Computed values

We ran r2SCAN meta-GGA on the point defect Co_V in high-pressure delta-V2O5 (1 in 8) and found that its cell spin magnetic moment is 2 μ_B and its highest spin moment of any atom is 0.910 μ_B.